Calculated properties

Q: What does r2SCAN meta-GGA give for the (110) surface of Nb3In (space group Pm-3n)?
A: The surface formation energy is 2.08 J/m^2.

Q: What does r2SCAN meta-GGA give for the (211) facet of HfMn3Rh4 (space group Im-3m)?
A: The surface formation energy is 2.31 J/m^2.

Q: What does r2SCAN meta-GGA give for the (30-2) facet of Fe7Co3Al10 (space group P2/m)?
A: The surface formation energy is 2.15 J/m^2.

Task: estimate the GGA-PBEsol result for the (11-22) facet of Nb4Mn6NiBe (space group P-3m1) (nonmagnetic calculation).
Answer: surface formation energy 3.28 J/m^2